Computed values

Compound; Symmetry; Theory; Remark; K_0 [GPa]
ordered Sc0.875Al0.125N; R-3m; SevenNet-0+D3(BJ) (machine-learned potential); -; 214
VTi3C3N; R3m; PET-OMAD-S (machine-learned potential); -; 260
CrIr3; Pmmn; DFT (PBEsol); -; 367
Mn2Se3 (manganese selenide); R-3; MACE-MPA-0 (machine-learned potential); -; 34
Pt7Ag2; P-31m; DFT (PBEsol); -; 245
Ti4Co5Cu intermetallic; P4/mmm; EAM (force field); doubtful: it relaxed to a cell whose proportions differ from the given one's by over 8%; 133
CaTi2Ga4 intermetallic; I4/mmm; DFT (r2SCAN); -; 89
La2Ir2Al3; C2/m; DFT (r2SCAN); -; 104